Calculated properties

HSE06 ΔSCF predicts that an O atom (bonded to 2 Si at 1.61 to 1.64 Å with an angle of 149°; 2.4 Å from the defect's centre; 0.4 Å into the amorphous SiO2 from the interface) at interstitial H (charge +1; 0.6 Å into the Si from the interface) in a stack of Si(110)–SiO₂ interface (remark: atoms' shifts narrowly missed their lab check; one small model of the interface) has a core-level O 1s binding-energy shift (relative to the same atom without the defect) of 0.81 eV.
r²SCAN gives an O atom (bonded to 1 In and 2 Ga; 3.85 Å from the defect) at an O vacancy holding one H (charge -1; as H on metal; the missing O was bonded to 4 In; nearest metals In at 2.1 Å, In at 2.2 Å, In at 2.3 Å, In at 2.4 Å and Ga at 2.7 Å) in non-crystalline In-Ga oxide of metal composition In:Ga = 2:1 (remark: not checked against measurements; a learned potential made the glass; it may ionize in a larger cell; metals trap two of the electrons, and in HSE06 such forms are almost never as stable as charge +1; without the cell's charged background, about 0.2 eV higher per unit of positive charge; with the core hole its sign may differ) an initial-state O 1s binding-energy shift (relative to its element's mean in the defect-free film) of -0.28 eV and an initial-state O 1s binding-energy shift (relative to the same atom without the defect) of -0.04 eV.
optB86b-vdW on r2SCAN geometries gives Y_Al in cubic RhAl intermetallic (space group Pm3̄m) (chemical-potential range limited by precipitation of the pure elements or by vacancies forming spontaneously, without other compounds as competing phases) (remark: not checked against measurements) a solution energy (Rh-rich, Y from bulk Y) of -0.67 eV and a solution energy (Al-rich, Y from bulk Y) of 1.06 eV.
optB86b-vdW on r2SCAN geometries predicts that silicon diffusing by the vacancy mechanism in cubic IrAl intermetallic (space group Pm3̄m) (substitutional on the Ir site, paired with V_Ir) (remark: not checked against measurements) has a solute-vacancy binding energy (positive if they attract) of 0.07 eV.
HSE06 on r2SCAN geometries predicts that cadmium-doped 4H-SiC (P6_3mc) containing 1.3×10²¹ cm⁻³ of substitutional Cd_C (2.78% of that sublattice) (periodic supercell, dopant charge state q = 0, h site next to 4 Si, undoped r2SCAN cell parameters, site point group 3m, SOC not included) (remark: not checked against measurements; another form is close in energy, and other methods may prefer it) has a calculated mean energy of the lowest minority-spin impurity band in the gap (above the valence band edge) of 1.85 eV, a calculated bottom of the lowest minority-spin impurity band in the gap (above the valence band edge) of 1.68 eV, a calculated top of the lowest minority-spin impurity band in the gap (above the valence band edge) of 1.87 eV, a filling of the lowest minority-spin impurity band in the gap of 100 %, a share on Cd of the lowest minority-spin impurity band in the gap of 28 % and a share on Cd's neighbors of the lowest minority-spin impurity band in the gap of 29 %.
ωB97M-V/SMD//B3LYP-D4 predicts that IM2 (aqueous Si–Ge cleavage by HF₂⁻, SiF₃-Ge(SiH₃)₃ cluster model of SiGe) (3 further explicit waters, etchant at 1 mol/L, associative path; at this point: adduct) has a Si-Ge Wiberg bond order (bond to the leaving group) of 0.69, an intrinsic atomic orbital charge on the central Si of 1.79 e and an intrinsic atomic orbital charge on the leaving Ge of -0.39 e.
r2SCAN+rVV10 predicts that Pdᵢ in triclinic ordered GeSe₀.₂₅S₀.₇₅ (space group P1̄) (ordered alloy) has a distance from the Pd atom to its nearest neighbour, Ge (charge +2) of 2.37 Å, a distance from the Pd atom to its nearest neighbour, S (charge +1) of 2.34 Å and a distance from the Pd atom to its nearest neighbour, S (charge 0) of 2.31 Å.
r2SCAN on HSE06 geometries predicts that a V_Al-N_O pair in theta-Al₂O₃ (charge 0, spin 1, on the Al site with 4 O at a mean 1.77 Å and the O site with 3 Al at a mean 1.83 Å, about Cs symmetry, nucleus: Al with 6 O at 1.84 to 2.02 Å, 2.64 Å from the atom with the most spin, mean of 2 alike) (remark: the isotropic part lacks core polarization) has an isotropic ²⁷Al hyperfine coupling a of 23.8 MHz and an axial ²⁷Al hyperfine coupling b (A∥ = a + 2b) of 2.29 MHz.
HSE06 on r2SCAN geometries predicts that a Ga atom (bonded to 4 O at 1.78 to 1.87 Å) in a-In–Ga–Zn–O with cation ratio In:Ga:Zn = 3:2:1 (defect-free, melt-quenched sample 8) (remark: such values missed their lab check; a learned potential made the glass) has a quadrupole coupling C_Q of ⁷¹Ga of -15.9 MHz.
RPBE on rescaled r2SCAN geometries gives Brᵢ in cubic PtAl₂ intermetallic (space group Fm3̄m) (Br on the Pt site with the host atom pushed off it, p(Br₂) = 1 bar, assuming no compound formation) (remark: not checked against measurements; the lowest interstitial has a host atom off its site, which may take a high barrier to reach; in the undisturbed crystal it would dissolve less, bind to vacancies much more strongly and perhaps move faster) a log10 of the solubility in Br atoms per host atom (100 °C) of -23.9, a log10 of the solubility in Br atoms per host atom (400 °C) of -14.9 and a log10 of the solubility in Br atoms per host atom (800 °C) of -10.7.
r2SCAN+rVV10 gives a shorted capacitor of polar (Pca21) HfO2 (001) between N-ended HfN(111) electrodes (8 cation planes thick, rock-salt HfN strained to fit the film, abrupt single-domain model, polarization counted from cubic fluorite, planes counted from the interface that the polarization points away from) (remark: not checked against measurements; the electrode is strained by up to 5.8%; an electrode reconstructed) a density of states at the Fermi level in cation plane 7 of 0.00054 per eV per cation and a density of states at the Fermi level in cation plane 8 of 0.014 per eV per cation.
rev-vdW-DF2 gives the reaction Ru(C6H6)(chd)* → Ru(cyclo[CCHCHCHCHCH])(chd)* + H* on Al-terminated RuAl(100) precovered with 16.1 H per nm² (1.61 nm² cell, chd: 1,3-cyclohexadiene) (remark: this method missed its lab check on clean surfaces' barriers; the barrier may be too high, as the path starts above the reactants' lowest state; it binds differently on the clean surface) an energy of the transition state less that on the clean surface, both relative to the gas of -0.25 eV.
r²SCAN gives P on O's site in tetragonal BaTiO3 (space group P4mm) (on the 1b site with 2 Ti neighbours at a mean 2.05 Å) (remark: the perfect host is probably unstable at 0 K; this charge state isn't settled) a distance from the P atom to its nearest neighbour, O (charge +7) of 1.53 Å and a displacement of the P atom from the lattice site (charge +7) of 1.50 Å.
r2SCAN ΔSCF on r2SCAN+rVV10 geometries gives a surface Ta atom (bonded to H and 10 Ta, and to C of the adsorbate; 0.1 Å above the adsorbate-free surface's top heavy atom; one of 2 alike) beside reacted ZnEt2 (split into C2H5Zn (on Ta) and C2H5 (on Ta)) on adsorbate-free Ta(110) (surface concentration Γ = 0.81 nm⁻²) (remark: its lab check passed, but had no case like this; other products may be lower) a core-level Ta 4f7/2 binding energy (from the Fermi level, calibrated to one measured line) of 22.07 eV, a core-level Ta 4f7/2 binding-energy shift (relative to the substrate's own line) of 0.50 eV, an initial-state part of the Ta 4f7/2 shift (relative to the substrate's own line) of 0.60 eV and a final-state (screening) part of the Ta 4f7/2 shift (relative to the substrate's own line) of -0.10 eV.
r2SCAN+rVV10 predicts that the band of the rock of CH3 bonded to three Ru (the higher in wavenumber of 2 such; one mode per cell) at the reacting site before the step Me* + H* → CH4 (earlier: CH4 dissociates at a bond to H) on bare Ru(0001) (1.0 nm² cell) (remark: such values missed their lab check in r2SCAN+rVV10) has a harmonic wavenumber of 534 cm-1 and a harmonic wavenumber with D in place of H of 405 cm-1.
harmonic transition-state theory on RPBE//rev-vdW-DF2 gives the reaction Al(CH₃)₃* + NiCl₂* → Al(CH₃)₃Cl* + NiCl* on the Al-terminated NiAl(100) surface (remark: only an estimate, as no saddle converged; further bonds break past the saddle) a log10 of the forward rate constant in s⁻¹ (200 °C, per site at unit coverages) of 9.7, a log10 of the forward rate constant in s⁻¹ (300 °C, per site at unit coverages) of 10.3 and a log10 of the forward rate constant in s⁻¹ (400 °C, per site at unit coverages) of 10.7.
PBEsol ΔSCF on r2SCAN+rVV10 geometries gives a Br atom (no bond to the surface; accepting 5 H bonds from N) of reacted HBr (split into Br (with no bond to the surface) and H (on N)) on (101̄0) surface of GaN with one NH₂ group bound to each outermost gallium atom and one hydrogen atom to each outermost nitrogen atom (surface concentration Γ = 1.01 nm⁻²) (remark: its lab check passed, but had no case like this; other products may be lower) a core-level Br 3d5/2 binding energy (from the vacuum level of the adsorbate-free surface, calibrated to one measured line) of 71.95 eV.
PBEsol on rescaled r2SCAN geometries gives a free-standing 0.78 nm diameter [001] nanowire of orthorhombic titanium silicide (TiSi₂) (space group Cmcm) (12 atoms per unit cell, composition Ti₄Si₈) (remark: this method missed its lab check on elements' work functions) a work function of 4.05 eV.
r²SCAN predicts that cleavage through a sheet of F on Si sites in the (001) plane of tetragonal molybdenum silicide (MoSi₂) (space group I4/mmm) (C11b, F areal density 2.44 atoms/nm², i.e. 1 per 4 primitive cells of the cleavage plane, no net charge, cleavage between layers separated by 1.33 Å, symmetric Si termination) (remark: not checked against measurements) has a change in the relaxed work of separation per F atom (its segregation energy from the crystal to the new surface, negative if it embrittles) of -3.23 eV, a relative change in the relaxed work of separation (from the pure crystal's) of -25.6 % and a relaxed work of separation (both faces together) of 3.67 J/m².
ωB97M-V/SMD//B3LYP-D4 gives the second transition state in the aqueous cleavage of the Si-B bond of SiF3-BH3⁻ (a cluster model of boron-doped silicon) by F⁻ (3 further explicit waters, etchant at 1 mol/L, associative path; at this point: H transfer) (remark: continuum solvation is poor at so high a charge) a Si-B Wiberg bond order (bond to the leaving group) of 0.68, an intrinsic atomic orbital charge on the central Si of 1.78 e and an intrinsic atomic orbital charge on the leaving B of -0.74 e.
r2SCAN on HSE06 geometries predicts that B on Si's site next to C on N's site in Si2N2O (space group Cmc21) (charge -1, spin 1/2, about C1 symmetry, nucleus: O with 1 B at 1.49 Å and 1 Si at 1.59 Å, 2.56 Å from the atom with the most spin) has a quadrupole coupling eQVzz/h of ¹⁷O of -6.13 MHz and a net spin on the atom (in its Voronoi cell) of 0.031 electrons.
PBE0-D3(BJ) on r2SCAN+rVV10 geometries gives the reaction Si-N + HBr → Si-Br + H-N of one molecule with one Si-N bond in amorphous SiBCN with 8% H (modelled as Si28B24N54C8H10) (at one 1.69 Å bond picked as typical, with the attacked Si bonded to 3 N and 1 C, and the leaving N to 1 H and 2 Si at angles of 110° and 123° to the bond) (remark: the same calculation in r2SCAN+rVV10 missed its lab check on reaction energies; the glass is a bond-switching model; other bonds change too; this glass's gap and easiest reactions may be those of defects; the molecule splits at another bond first) a reaction energy (from the free gas and the empty glass, negative if favourable) of 3.22 eV.
r2SCAN+rVV10 gives Si/Ce co-doped orthorhombic Pbcn Hf₀.₅Zr₀.₅O₂ with 3.12% Si and 3.12% Ce on the cation sites (unstressed, disorder represented by a single Hf₁₅Zr₁₅SiCeO₆₄ quasirandom cell) an effective coordination number of Ce of 5.8, a mean bond length of Ce of 2.217 Å, an effective coordination number of O of 2.8 and a mean bond length of O of 2.075 Å.
r2SCAN+rVV10 predicts that an SnS-type monolayer of SiGeSe2 (Si and Se above, Ge and Se below) (relaxed from a polar start) (remark: not checked against measurements; another form is lower than the polar one) has a calculated band gap of 1.54 eV.